DFT results

Q: What does DFT-r2SCAN give for a (01-15)-oriented surface of rhombohedral Si2O3 (silicon sesquioxide) (R-3c)?
A: The surface energy is 1.36 J/m2.

Q: What does DFT-r2SCAN give for a (130)-oriented surface of orthorhombic ScNiZn (Cmcm) (treated as non-magnetic)?
A: The surface energy is 1.49 J/m2.

Q: What does DFT-r2SCAN give for a (0001)-oriented surface of hexagonal BeWN2 (P6_3mc) (remark: may be polar)?
A: The surface energy is 2.68 J/m2.

Q: What does r2SCAN+rVV10 give for the (11-20) surface of Bi2TeS2 (R3m)?
A: The surface energy is 0.55 J/m2.

Task: estimate the DFT-r2SCAN result for the (11-20) surface of rhombohedral LaFeO3 (R-3c).
Answer: surface energy 1.11 J/m2

Task: estimate the r2SCAN+rVV10 result for a (01-1)-oriented surface of triclinic ordered ReSe0.5S1.5 (P-1).
Answer: surface energy 0.69 J/m2

Task: estimate the DFT-r2SCAN result for the (103) surface of Zn2TiO4 (P4122).
Answer: surface energy 1.25 J/m2

Task: estimate the r2SCAN+D4 result for a (10-17)-oriented surface of rhombohedral Bi2Po5 (R-3m).
Answer: surface energy 0.28 J/m2

Task: estimate the DFT-r2SCAN result for a (10-13)-oriented surface of hexagonal ordered Hf0.75Zr0.25N (P6_3/mmc).
Answer: surface energy 2.12 J/m2

Q: What does DFT-r2SCAN give for a (20-23)-oriented surface of hexagonal TaBeB (P6_3/mmc)?
A: The surface energy is 3.65 J/m2.

Q: What does DFT-r2SCAN give for a (101)-oriented surface of monoclinic ordered Cd0.5Zn0.5As2 (Cc)?
A: The surface energy is 0.53 J/m2.

Task: estimate the DFT-r2SCAN result for a (20-1)-oriented surface of triclinic NbVO2Cl4 (P1) (remark: perhaps lowered by a distortion).
Answer: surface energy 0.26 J/m2

Task: estimate the DFT (LDA) result for a (001)-oriented surface of tetragonal Mg2Ti6Zn (I4/mmm).
Answer: surface energy 1.46 J/m2

Task: estimate the r2SCAN+rVV10 result for a (001)-oriented surface of tetragonal Al2BiAs (I-42d).
Answer: surface energy 0.92 J/m2

Q: What does DFT-r2SCAN give for a (010)-oriented surface of monoclinic KTaSb2O6 (Pc) (remark: perhaps lowered by a distortion)?
A: The surface energy is 0.70 J/m2.

Task: estimate the DFT-PBEsol result for a (021)-oriented surface of monoclinic Cs3Bi2V2O8(AsO4) (C2/c).
Answer: surface energy 0.36 J/m2

Task: estimate the r2SCAN+rVV10 result for a (001)-oriented surface of orthorhombic Rb3Cu5Se5 (Imm2).
Answer: surface energy 0.38 J/m2

Q: What does DFT-r2SCAN give for a (0001)-oriented surface of hexagonal Mg2InN (P6_3/mmc)?
A: The surface energy is 0.70 J/m2.

Q: What does r2SCAN+rVV10 give for the (11-22) surface of NF3 (P-3) (remark: perhaps lowered by a distortion)?
A: The surface energy is 0.07 J/m2.

Task: estimate the DFT-r2SCAN result for a (10-17)-oriented surface of rhombohedral Mo2TcC (R-3m).
Answer: surface energy 2.15 J/m2

Task: estimate the r2SCAN+rVV10 result for a (10-13)-oriented surface of hexagonal InSnBi (P6_3/mmc).
Answer: surface energy 0.51 J/m2

Task: estimate the r2SCAN+U result for a (011)-oriented surface of orthorhombic LaCuO3 (Ibca).
Answer: surface energy 0.83 J/m2

Q: What does r2SCAN+U give for the (100) surface of SrNiCo2O6 (Cmcm) (no spin)?
A: The surface energy is 1.75 J/m2.

Q: What does DFT-r2SCAN give for a (001)-oriented surface of tetragonal GaGeAs (P4_12_12)?
A: The surface energy is 0.69 J/m2.

Q: What does r2SCAN+rVV10 give for the (110) surface of KAgSe (Cmcm)?
A: The surface energy is 0.33 J/m2.

Task: estimate the r2SCAN+rVV10 result for a (11-21)-oriented surface of hexagonal Ca2PtInGaAs3 (P-6m2).
Answer: surface energy 0.99 J/m2

Task: estimate the DFT-PBEsol result for a (101)-oriented surface of orthorhombic Ag3TeSe2 (Imm2) (remark: perhaps lowered by a distortion).
Answer: surface energy 0.24 J/m2

Q: What does r2SCAN+rVV10 give for the (211) surface of spinel MgRh2O4 (Fd-3m)?
A: The surface energy is 2.24 J/m2.

Q: What does DFT-r2SCAN give for a (010)-oriented surface of monoclinic LaNdRhIrO6 (P2_1) (remark: may be polar)?
A: The surface energy is 1.61 J/m2.

Q: What does DFT-r2SCAN give for the (110) surface of Ag3PS4 (I-42m)?
A: The surface energy is 0.31 J/m2.

Q: What does r2SCAN+rVV10 give for a (011)-oriented surface of monoclinic SrCa3Al2Ge2O12 (Pm)?
A: The surface energy is 1.43 J/m2.

Q: What does DFT-r2SCAN give for a (20-21)-oriented surface of hexagonal Ti3GeN2 (P6_3/mmc)?
A: The surface energy is 1.68 J/m2.